{"formula": "Rh growth on Rh(111) by thermal ALD with alternating Rh(cod)(acac) and H2O2 exposures", "case": "doses: 10 Pa for 2 s then 100 Pa for 10 s, with 5 s purges, acac: acetylacetonate, cod: 1,5-cyclooctadiene", "xc": "a mean-field microkinetic model on optB88-vdW//rev-vdW-DF2 (worse than guessing on published processes)", "remark": "this model missed its lab check; the model has no sink for the precursor's carbon, so any that stays limits growth; self-limited growth", "net Rh GPC at 200 °C [atoms/nm²]": 1.9, "net Rh GPC at 300 °C [atoms/nm²]": 1.9, "net Rh GPC at 400 °C [atoms/nm²]": 2.1}